{"compound": "Mo3Cu", "space_group": "Immm", "method": "HSE06", "min. optical phonon freq. at Γ (imag. as negative) [cm^-1]": 130.5}